| formula | functional | remark | reaction enthalpy change, ΔH_rxn (298 K) [kJ mol⁻¹] |
|---|---|---|---|
| gas-phase reaction AlH2(OtBu) → AlH + tBuOH | CCSD(T)//PBE0-D3(BJ) | not checked against measurements | 249.8 |